DFT results

formula  case  functional  remark  polarization reversal barrier [meV per formula unit]
HfO2 in the polar orthorhombic Pca2_1 structure doped with Si at 3.12% of cation sites and containing uncompensated O vacancies at 3.12% of O sites  fully relaxed, one Hf31SiO62 SQS, uniform shift-across (SA) switching path through Pbcm, O passing through the cation planes  HSE06 on r²SCAN+rVV10 geometries  not checked against measurements  194.2